{"formula": "amorphous InGaZnO4 with 6.9 OH per nm²", "case": "band of the O-H stretch of OH bonded to Ga and In (one mode per cell) at the reacting site after the step O-SiH2(NEt2)* + H2O → O-SiH2(OH)* + HNEt2 (earlier: SiH2(NEt2)2 binds at O-H and loses NEt2 as HNEt2), 1.2 nm² cell", "xc": "rev-vdW-DF2", "remark": "one small patch, and a learned potential made the glass; the product may have lower forms", "average length of the stretching bonds [angstrom]": 0.973}
{"formula": "interstitial O near the orthorhombic HfO2(100)/amorphous SiO2 interface", "case": "0.1 Å into the orthorhombic HfO2 from interface 1, bonded to 4 Hf at charge +1, bonded to 3 Hf at charge -2", "xc": "DFT (r2SCAN)", "remark": "one site in one model; the defect moves or rebonds away from this site; the same calculation in HSE06 missed its lab check", "ε(+1/0) − E_VBM (orthorhombic HfO2) [eV]": 0.82}
{"formula": "gaseous AuMe(CNMe)", "case": "name: methyl(methyl isocyanide)gold", "xc": "G0W0@ωB97X-D3(BJ)//ωB97X-D3(BJ)", "remark": "not checked against measurements", "negative of the energy of occupied level 7 relative to vacuum, counted from the highest, degenerate levels grouped [eV]": 15.9, "negative of the energy of occupied level 8 relative to vacuum, counted from the highest, degenerate levels grouped [eV]": 17.3, "negative of the energy of occupied level 9 relative to vacuum, counted from the highest, degenerate levels grouped [eV]": 19.4, "negative of the energy of occupied level 10 relative to vacuum, counted from the highest, degenerate levels grouped [eV]": 20.6, "negative of the energy of occupied level 11 relative to vacuum, counted from the highest, degenerate levels grouped [eV]": 25.9, "negative of the energy of occupied level 12 relative to vacuum, counted from the highest, degenerate levels grouped [eV]": 30.9}
{"formula": "initially bare Mo(100), then modified (added Cl: 1.3 per nm²)", "case": "recoil ejection of Cl from the surface, kick along the outward normal to the Cl atom, which has 2 Cl-Mo bonds to the surface and is outermost, 0.79 nm² cell at 0 K", "xc": "r2SCAN molecular dynamics", "remark": "not checked against measurements; the fragment may still share charge with the slab where its flight was stopped", "estimated outward translational energy of the desorbed Cl atom after a recoil of 4.892 eV [eV]": 0.15}
{"formula": "dissociation of [Pb(C6H5O2)(H2O)2]⁺ into [Pb(C6H4O2)(H2O)2] and H⁺ in aqueous solution", "case": "ligand, in any protonation state: catecholate", "xc": "ωB97M-V/SMD//B3LYP-D4 with 12 explicit outer waters plus a DLPNO-CCSD(T) correction found without them", "remark": "the same calculation in ωB97M-V/SMD missed its lab check; the method's mean absolute error on like measurements is 1.9 log units", "pK_a at 25 °C": 3.1}
{"formula": "wurtzite GaN alloyed with Sr and Hf at 8.33% and 8.33% of the cation sites, respectively", "case": "zero stress, single Ga40Sr4Hf4N48 SQS, homogeneous polarization switching via the nonpolar h-BN-like phase", "xc": "HSE06 on r2SCAN+rVV10 geometries", "calculated band gap (at the transition state) [eV]": 2.22}
{"formula": "MoO2Br2* → MoO2Br* + Br* on Si-terminated Mo3Si(110) with 8.9 Si/nm² preadsorbed", "case": "1.35 nm² of surface per periodic cell", "xc": "harmonic transition-state theory on optB88-vdW//rev-vdW-DF2", "remark": "the same calculation in rev-vdW-DF2 missed its lab check on clean surfaces' barriers; may be too fast, as any rise to the separated fragments isn't counted", "log10(k_f/s⁻¹) at 200 °C": 9.9, "log10(k_f/s⁻¹) at 300 °C": 10.4, "log10(k_f/s⁻¹) at 400 °C": 10.7, "common logarithm of the reaction probability per molecule striking the surface from the gas at 300 °C": 0.0}
{"formula": "dissociation of adsorbed AlH(CH3)2 into adsorbed AlH(CH3) and CH3 on Al/Ni-terminated NiAl(110) with 1.2 1,4-diisopropyl-1,4-diazabutadiene (iPr-dad) per nm² already adsorbed", "case": "1.64 nm² cell, iPr-dad: 1,4-diisopropyl-1,4-diazabutadiene", "xc": "r2SCAN+rVV10//rev-vdW-DF2", "remark": "the same calculation in rev-vdW-DF2 missed its lab check on clean surfaces' barriers; the clean surface's cell may differ in width", "E_TS(covered) − E_TS(clean), both relative to the gas phase [eV]": 0.12}